DFT results

InGaZnO4 quenched into the amorphous state at 3 K ps⁻¹, O atom (bonded to 2 In and 1 Zn at 1.93 to 2.10 Å), melt-quench model no. 3, without defects by DFT (r2SCAN) (remark: such values missed their lab check; a learned potential made the glass) → quadrupole coupling C_Q of ¹⁷O 4.28 MHz, field-gradient asymmetry η 0.87